Computed values

crystal & functional & remark & log10(k_∞/cm³ molecule⁻¹ s⁻¹) at 100 °C & log10(k_∞/cm³ molecule⁻¹ s⁻¹) at 200 °C & log10(k_∞/cm³ molecule⁻¹ s⁻¹) at 300 °C & log10(k_∞/cm³ molecule⁻¹ s⁻¹) at 400 °C \\
\hline
the gas-phase silylation SiH(CH3)3 + Si2H6 → CH3SiH(CH3)SiH3 + SiH3CH3 & transition-state theory with Eckart tunneling on ωB97M-V//ωB97X-D3(BJ) & not checked against measurements & -63.9 & -53.5 & -46.8 & -42.0 \\